Calculated properties

compound  functional  remark  0 K thermochemical threshold energy [eV]
gas-phase electron-impact dissociative ionization e + RhI2 → RhI⁺ + I + 2e  CCSD(T)//ωB97X-D3(BJ)  not checked against measurements; includes a large, rough spin-orbit shift; a ground state's spin is unsure  10.24
the gas-phase dissociative electron attachment e⁻ + TiCl4(SMe2) → TiCl4⁻ + Me2S  ωB97M-V//ωB97X-D3(BJ)  not checked against measurements; far from the other functionals  -2.61
gas-phase dissociative ionization e⁻ + RhMe(CO)3 → Rh(CO)3⁺ + CH3 + 2 e⁻  CCSD(T)//ωB97X-D3(BJ)  not checked against measurements  9.89
the gas-phase dissociative electron attachment e⁻ + YCl2(SH) → YCl(SH) + Cl⁻  ωB97M-V//ωB97X-D3(BJ)  not checked against measurements  1.83
the gas-phase ion-pair formation e⁻ + FeCp(CO)2 → FeCp(CO)⁻ + CO⁺ + e⁻  B2GP-PLYP-D3(BJ)//ωB97X-D3(BJ)  not checked against measurements; spin-contaminated  15.38
gas-phase electron-impact dissociative ionization e + AlFBr2 → AlBr2⁺ + F + 2e  ωB97M-V//ωB97X-D3(BJ)  not checked against measurements  14.03
gas-phase dissociative ionization e⁻ + MgH(OMe) → MgH + OCH3⁺ (rearranged) + 2 e⁻  ωB97M-V//ωB97X-D3(BJ)  not checked against measurements  11.33
gas-phase electron-impact dissociative ionization e + GeBr2I2 → GeBr2I⁺ + I + 2e  CCSD(T)//ωB97X-D3(BJ)  not checked against measurements  10.22